DFT results

NV⁻ in 3C-SiC with cap Ge+Ge+Ge; VASP (PBE, k-mesh); 0–0 transition energy: 0.8135 eV; radiative recombination lifetime: 157 ns; z-axis Stark dipole moment: 1.63 D